First-principles data

Q: What does PBEsol on HSE06 geometries give for tin-site indium (InSn) in rutile SnO2 (charge 0, spin 1/2, about Cs symmetry, nucleus: In with 6 O at 2.09 to 2.29 Å, part of the defect, 2.29 Å from the atom with the most spin) (remark: the isotropic part lacks core polarization)?
A: The isotropic part of the ¹¹⁵In hyperfine interaction is -52.0 MHz and the ¹¹⁵In dipolar hyperfine coupling T (A∥ = A_iso + 2T) is -1.00 MHz.

Task: estimate the DD-PBE0 on HSE06 geometries result for Cd on In's site in bixbyite In2O3 in Ia-3 (charge +1, spin 1, on the In site with 6 O at a mean 2.19 Å, about C2 symmetry, nucleus: In with 6 O at 2.13 to 2.19 Å, 2.19 Å from the atom with the most spin, mean of 2 alike) (remark: a lower, rearranged state exists; the isotropic part lacks core polarization).
Answer: isotropic part of the ¹¹⁵In hyperfine interaction -70.2 MHz and ¹¹⁵In dipolar hyperfine coupling T (A∥ = A_iso + 2T) -1.37 MHz

Task: estimate the PBEsol on HSE06 geometries result for the nitrogen–vacancy complex (NO–VIn) in InGaZnO4 in P2/m (Ga and Zn ordered in rows, charge +1, spin 1/2, on the In site with 6 O at a mean 2.19 Å and the O site with 1 Ga and 3 In at a mean 2.15 Å, about C1 symmetry, nucleus: In with 6 O at 2.08 to 2.44 Å, 3.32 Å from the atom with the most spin) (remark: the isotropic part lacks core polarization).
Answer: isotropic part of the ¹¹⁵In hyperfine interaction 184 MHz and ¹¹⁵In dipolar hyperfine coupling T (A∥ = A_iso + 2T) 7.85 MHz

Task: estimate the PBEsol on HSE06 geometries result for the copper–indium complex (CuZn–InZn) in wurtzite ZnO in P63mc (charge +1, spin 1/2, about C1 symmetry, nucleus: In with 4 O at 2.03 to 2.06 Å, part of the defect, 3.39 Å from the atom with the most spin) (remark: rough, as it's sensitive to the k-mesh; the isotropic part lacks core polarization).
Answer: isotropic part of the ¹¹⁵In hyperfine interaction -18.0 MHz and ¹¹⁵In dipolar hyperfine coupling T (A∥ = A_iso + 2T) 0.37 MHz